Computed values

trigonal Pb<sub>5</sub>Ge<sub>7</sub> [P3, #143]; LDA; lowest zone-centre optic mode frequency (negative when imaginary) 27.48 cm-1
orthorhombic InOBr [Pmmn, #59]; PET-OMat-S+D3(BJ) (machine-learned potential); lowest zone-centre optic mode frequency (negative when imaginary) 43.41 cm-1
In5PAs4 [R3m]; PET-MAD-S 1.6 (machine-learned potential); lowest zone-centre optic mode frequency (negative when imaginary) 30.97 cm-1
orthorhombic ordered Ge<sub>0.375</sub>Si<sub>0.625</sub> [Amm2, #38], (100) biaxial strain, ε = -1%; PBEsol; lowest zone-centre optic mode frequency (negative when imaginary) 71.97 cm-1
cubic PbCdLi<sub>2</sub> [Fm-3m, #225], using the Li<sub>2</sub>MgPb cell parameters; revPBE; lowest zone-centre optic mode frequency (negative when imaginary) 67.54 cm-1
hexagonal SnCu<sub>3</sub> [P6<sub>3</sub>/mmc, #194]; r²SCAN; lowest zone-centre optic mode frequency (negative when imaginary) 85.55 cm-1
C2Si [P3m1], -1.2% biaxial strain in the (0001) plane; PBE; lowest zone-centre optic mode frequency (negative when imaginary) 226.9 cm-1; mean clamped-ion dielectric constant 7.039; polarization-averaged long-wavelength refractive index 2.653; n<sub>e</sub> − n<sub>o</sub> -0.017
trigonal AlBNAs [P3m1, #156]; LDA; lowest zone-centre optic mode frequency (negative when imaginary) -32.91 cm-1
Sc2LaAlO6 [R3]; MACE-MPA-0 (machine-learned potential); lowest zone-centre optic mode frequency (negative when imaginary) 79.78 cm-1
orthorhombic PbCaO<sub>2</sub> [Pmma, #51]; PBEsol; lowest zone-centre optic mode frequency (negative when imaginary) 72.90 cm-1; mean clamped-ion dielectric constant 7.218; polarization-averaged long-wavelength refractive index 2.687
AlTi<sub>2</sub>C MAX phase [P6<sub>3</sub>/mmc, #194], at p = 12 GPa; PET-OMat-S (machine-learned potential); lowest zone-centre optic mode frequency (negative when imaginary) 103.2 cm-1
hexagonal AlGaW<sub>4</sub>C<sub>2</sub> [P-6m2, #187]; MACE-MPA-0 (machine-learned potential); lowest zone-centre optic mode frequency (negative when imaginary) 53.51 cm-1